Calculated properties

cubic TiRhCoCd [F4̄3m, no. 216] was studied in r²SCAN, where its atomic volume equals 14.4 Å3/atom.
VMoWReSe8 [Pmm2] was studied in DFT-LDA, where its enthalpy of formation equals -0.57 eV per atom.
SrCaTe4 [P4/nbm] (+1.6% uniaxial strain along [110]) was studied in HSE, where its avg. transverse strain εT equals -0.236 %.
Within HSE, Ca4Bi2O [I4/mmm] is found to have a calculated electronic band gap of 1.48 eV.